Calculated properties

- Zn₂WO₄ in C2/c, (001)-oriented surface, 4.3 Å slab: HISS (remark: doubtful: the cells may differ in a second way, such as a distortion that only some of them made, so their differences needn't come from the stated change) theoretical band gap 1.91 eV
- SrMgAgZn in R3m: BEEF-vdW DOS near EF (about ±0.2 eV) 0.576 states/eV per atom, mean carrier speed at the Fermi energy 6.250 10⁵ m/s
- SnGeTa₂O₆ in C2: HSE (remark: doubtful: it includes the strain energy of another functional's geometry) mixing enthalpy with respect to C2 SnTaO₃ and C2 GeTaO₃ -6.591 meV per atom
- Y₃Al₅O₁₂ garnet, Hf_Y, site fraction 1/12: r²SCAN+rVV10 total magnetization of the cell 1 Bohr magnetons, largest local spin magnetic moment μ_spin 0.342 Bohr magnetons
- Zr₄C₂O in P-1, B_C, site fraction 1/10: HSE DOS near EF (about ±0.4 eV) 0.236 states/eV per atom
- La2Pd2Au3 in C2/m, neutral Pd-on-Au antisite (12-fold site), 28-atom cell, from the pure elements: vdW-DF2 (remark: doubtful: it includes the strain energy of another functional's geometry) defect formation energy -0.15 eV
- Hf₃NiC in Cmcm: WC DOS near EF (about ±0.4 eV) 0.668 states/eV per atom
- Li₄Sr₄Bi₃Sb in I4mm: r²SCAN+rVV10 (remark: doubtful: it includes the strain energy of another functional's geometry) heat of formation -1.02 eV per atom
- CaRuNiSi₂ in I-4m2, (100)-oriented surface, 5.9 Å slab: r²SCAN WF 4.22 eV
- Co4Ge6SnSi in Cm: r²SCAN average distance between Si and its 11 nearest neighbours 2.702 angstrom, average distance between Sn and its 11 nearest neighbours 2.787 angstrom
- Zn₃SiGe₂C₃S₃ in P31m: r²SCAN cell volume per atom 14.7 Å3/atom
- RuPtNi₂ in P4/mmm, (110)-oriented surface, 9.3 Å slab: r²SCAN average nearest-neighbor distance ⟨dNN⟩ 2.500 angstrom, slab thickness between the outermost nuclei 7.567 angstrom, minimum atomic pair distance r_min 2.448 angstrom